* O vacancy filled by one H in amorphous InGaZnO₄, charge +1, with H bonded to Zn at 1.66 Å, In at 2.00 Å, and 2.69 Å from the nearest O: r²SCAN (remark: a learned potential made the glass; this method's wavenumbers just missed their lab check) highest H vibrational frequency in the harmonic approximation 1574 cm⁻¹, Bader charge of H -0.47 e